First-principles data

When the O atom (of those within 4 Å) whose 1s level changes most at an O vacancy (charge 0) in a-Ga-Zn-O (cation ratio Ga:Zn = 1:1) is calculated with HSE06 on r2SCAN geometries (remark: such values missed their lab check; a learned potential made the glass; some sites include a lasting rearrangement of the glass), the mean magnitude of the nuclear quadrupole coupling constant C_Q of ¹⁷O over the 4 sites bonded to 3 Ga is 5.74 MHz, the ¹⁷O C_Q magnitude (mean of the 6 sites with 1 Ga and 2 Zn neighbors) is 5.17 MHz and the ¹⁷O C_Q magnitude (mean of the 5 sites with 1 Ga and 3 Zn neighbors) is 2.98 MHz.

We ran LAK on r2SCAN geometries on a hydroxyl's O at interstitial H (charge +1) in a-In-Zn-O (cation ratio In:Zn = 1:3) (remark: such values missed their lab check; a learned potential made the glass; some sites include a lasting rearrangement of the glass) and found that its ¹⁷O C_Q magnitude (mean of the 8 sites with 1 In and 2 Zn neighbors) is 5.39 MHz and its mean magnitude of the nuclear quadrupole coupling constant C_Q of ¹⁷O over the 12 sites bonded to 3 Zn is 4.94 MHz.

We ran HSE06 on r2SCAN geometries on the O atom (of those within 4 Å) whose 1s level changes most at an O vacancy holding one H (charge -1; with two electrons trapped on metals) in amorphous In-Ga-Zn-O (In:Ga:Zn = 1:1:4) (remark: such values missed their lab check; a learned potential made the glass; most sites may ionize in a larger cell; some sites include a lasting rearrangement of the glass; most sites are probably less stable than at charge +1) and found that its ¹⁷O NMR quadrupolar coupling magnitude abs(C_Q), averaged over 22 sites is 3.31 MHz, its min abs(C_Q) of ¹⁷O over 22 sites is 1.09 MHz, its 22-site maximum of the magnitude of C_Q = eQV_zz/h for O-17 is 5.32 MHz, its 1σ scatter of absolute ¹⁷O C_Q values over 22 sites is 1.22 MHz, its average absolute quadrupolar coupling constant C_Q of O-17, 3 sites bonded to 1 In, 1 Ga and 2 Zn is 2.62 MHz and its ¹⁷O C_Q magnitude (mean of the 4 sites with 1 In and 3 Zn neighbors) is 2.51 MHz.

We ran DFT-r2SCAN on the O atom (of those within 4 Å) whose 1s level changes most at an O vacancy holding one H (charge -1; with two electrons trapped on metals) in a-In-Zn-O (cation ratio In:Zn = 1:5) (remark: such values missed their lab check; a learned potential made the glass; most sites may ionize in a larger cell; some sites include a lasting rearrangement of the glass; most sites are probably less stable than at charge +1) and found that its ¹⁷O NMR quadrupolar coupling magnitude abs(C_Q), averaged over 19 sites is 2.46 MHz, its min abs(C_Q) of ¹⁷O over 19 sites is 0.78 MHz, its 19-site maximum of the magnitude of C_Q = eQV_zz/h for O-17 is 4.82 MHz, its 1σ scatter of absolute ¹⁷O C_Q values over 19 sites is 1.13 MHz, its ¹⁷O C_Q magnitude (mean of the 4 sites with 2 In and 2 Zn neighbors) is 2.30 MHz and its ¹⁷O C_Q magnitude (mean of the 7 sites with 1 In and 3 Zn neighbors) is 1.87 MHz.

When a hydroxyl's O at an O vacancy holding two H (charge +2) in amorphous In-Ga-Zn-O (In:Ga:Zn = 1:3:2) is calculated with DFT-r2SCAN (remark: such values missed their lab check; a learned potential made the glass; some sites include a lasting rearrangement of the glass), the ¹⁷O NMR quadrupolar coupling magnitude abs(C_Q), averaged over 8 sites is 6.33 MHz, the min abs(C_Q) of ¹⁷O over 8 sites is 3.51 MHz, the 8-site maximum of the magnitude of C_Q = eQV_zz/h for O-17 is 7.78 MHz and the 1σ scatter of absolute ¹⁷O C_Q values over 8 sites is 1.31 MHz.

We ran HSE06 on r2SCAN geometries on the O atom (of those within 4 Å) whose 1s level changes most at an O vacancy (charge +2) in amorphous In-Ga-Zn oxide (In:Ga:Zn = 5:1:6) (remark: such values missed their lab check; a learned potential made the glass; some sites aren't minima in HSE06; some sites include a lasting rearrangement of the glass) and found that its ¹⁷O NMR quadrupolar coupling magnitude abs(C_Q), averaged over 28 sites is 3.40 MHz, its min abs(C_Q) of ¹⁷O over 28 sites is 1.00 MHz, its 28-site maximum of the magnitude of C_Q = eQV_zz/h for O-17 is 6.14 MHz, its 1σ scatter of absolute ¹⁷O C_Q values over 28 sites is 1.44 MHz, its ¹⁷O C_Q magnitude (mean of the 3 sites with 2 In and 1 Zn neighbors) is 4.63 MHz and its mean magnitude of the nuclear quadrupole coupling constant C_Q of ¹⁷O over the 3 sites bonded to 4 In is 2.69 MHz.

When the O atom (of those within 4 Å) whose 1s level changes most at an O vacancy holding one H (charge -1; with two electrons trapped on metals) in amorphous In-Ga-Zn-O (In:Ga:Zn = 4:1:1) is calculated with DFT-r2SCAN (remark: such values missed their lab check; a learned potential made the glass; most sites may ionize in a larger cell; some sites aren't minima in HSE06; some sites include a lasting rearrangement of the glass; most sites are probably less stable than at charge +1), the ¹⁷O NMR quadrupolar coupling magnitude abs(C_Q), averaged over 23 sites is 3.78 MHz, the min abs(C_Q) of ¹⁷O over 23 sites is 0.97 MHz, the 23-site maximum of the magnitude of C_Q = eQV_zz/h for O-17 is 5.89 MHz, the 1σ scatter of absolute ¹⁷O C_Q values over 23 sites is 1.44 MHz, the ¹⁷O C_Q magnitude (mean of the 3 sites with 2 In and 1 Zn neighbors) is 4.31 MHz and the mean magnitude of the nuclear quadrupole coupling constant C_Q of ¹⁷O over the 6 sites bonded to 3 In is 5.16 MHz.

We ran DFT-r2SCAN on the O atom (of those within 4 Å) whose 1s level changes most at an O vacancy holding one H (charge +1) in a-In-Zn-O (cation ratio In:Zn = 1:1) (remark: such values missed their lab check; a learned potential made the glass; some sites aren't minima in HSE06; some sites include a lasting rearrangement of the glass) and found that its ¹⁷O C_Q magnitude (mean of the 3 sites with 1 In and 3 Zn neighbors) is 2.64 MHz.

We ran HSE06 on r2SCAN geometries on the O atom (of those within 4 Å) whose 1s level changes most at an O vacancy holding one H (charge +1) in a-In-Zn-O (cation ratio In:Zn = 1:2) (remark: such values missed their lab check; a learned potential made the glass; some sites include a lasting rearrangement of the glass) and found that its ¹⁷O C_Q magnitude (mean of the 5 sites with 1 In and 3 Zn neighbors) is 2.64 MHz.

When the O atom (of those within 4 Å) whose 1s level changes most at an O vacancy (charge +2) in amorphous In-Ga-Zn oxide (In:Ga:Zn = 2:1:2) is calculated with LAK on r2SCAN geometries (remark: such values missed their lab check; a learned potential made the glass; some sites include a lasting rearrangement of the glass), the ¹⁷O C_Q magnitude (mean of the 3 sites with 2 In and 2 Zn neighbors) is 2.80 MHz, the ¹⁷O C_Q magnitude (mean of the 3 sites with 3 In and 1 Zn neighbors) is 1.92 MHz and the average absolute quadrupolar coupling constant C_Q of O-17, 4 sites bonded to 1 In, 1 Ga and 1 Zn is 4.81 MHz.